{"compound": "vacuum-separated Hf0.5Zr0.5O2 (011) slab containing 8 cation planes and constructed from the non-centrosymmetric orthorhombic structure (space group Pca2_1)", "system": "alternating hafnium and zirconium planes, polar along c, strained +1.5% in both in-plane directions, both faces bare", "method": "r²SCAN+rVV10", "remark": "not checked against measurements; includes the effect of the field from its faces' net charge; it may have no barrier to the lower form; only metastable", "slab excess energy over the equally strained bulk, divided by the combined area of both faces [J m⁻²]": 2.117, "total energy minus that of the strain-free bulk P21/c structure [meV per cation]": 693.6, "ΔE above the lowest-energy configuration found for the same film [meV per cation]": 128}
{"compound": "4H-SiC", "space_group": "P63mc, hexagonal", "system": "vacancy-P pair (VSi–PSi), hexagonal and quasi-cubic Si sites, net spin 2 μB at charge +1 and 3 μB at charge 0, metastable configuration at charge +1", "method": "DD-r²SCAN", "remark": "the same atoms are lower as another defect; may be a broken-symmetry spin state; the spin is unsure", "donor level (+/0) above E_v [eV]": 0.96, "donor level (+/0) below E_c [eV]": 2.54}
{"compound": "AlH(CH3)2* → AlH(CH3)* + CH3* step on a mixed Al/Ni-terminated NiAl(110) slab carrying 2.4 co-adsorbed Cp per nm²", "system": "1.64 nm² of surface per periodic cell", "method": "RPBE//rev-vdW-DF2", "remark": "the layer rearranges into a higher form than its reference, and a lower one may exist; the search may have missed a lower arrangement of the layer", "forward activation barrier from the adsorbed reactant [eV]": 0.68}
{"compound": "CH2C(OH)CHCO on the (100) surface of rhodium", "method": "optB88-vdW//rev-vdW-DF2", "remark": "the same calculation in rev-vdW-DF2 missed its lab check", "adsorbate binding energy (negative = attractive) [eV]": -3.36, "E_form (ref. CH4(g), H2O(g), H2(g)) [eV]": 3.54}
{"compound": "rocksalt-structured ZnO with substitutional Mn at a cation fraction of 8.33%", "system": "zero stress, one Zn44Mn4O48 special quasirandom structure (SQS)", "method": "DFT (PBEsol)", "remark": "the same calculation in HSE06 missed its lab check", "calculated E_g (counting any defect levels) [eV]": 0.00}
{"compound": "NiSi2", "space_group": "Fm-3m", "system": "randomly placed Al atoms on Si sites, 2.9 per 100 lattice sites, or 4% of the Si sites", "method": "DFT (PBEsol)", "ρ_calc [g cm⁻³]": 4.86, "relative volume difference from the pristine crystal with the same number of sites (uncertain by 0.5 percentage points or more) [%]": 0.1}
{"compound": "amorphous In-Ga-Zn oxide (In:Ga:Zn = 5:1:6)", "system": "O atom (bonded to 1 Ga and 2 Zn at 1.84 to 2.03 Å), defect-free, quenched sample 7", "method": "r²SCAN with semicore states", "remark": "such values missed their lab check; a learned potential made the glass", "NQCC C_Q for ¹⁷O [MHz]": 2.45}
{"compound": "an Al vacancy near the interface of SiO2 on the polar faces of Al0.25Ga0.75N", "system": "5.9 Å into the Al0.25Ga0.75N from interface 1, the metal face, (0001), of Al0.25Ga0.75N against SiO2, at a site bonded to 4 N, Fermi level at the VBM of Al0.25Ga0.75N, against fcc Al", "method": "HSE06 hybrid DFT", "remark": "one site in one model; a hybrid's energy for a metal is a doubtful reference; not checked against measurements", "formation energy of the -1 charge state [eV]": 10.40}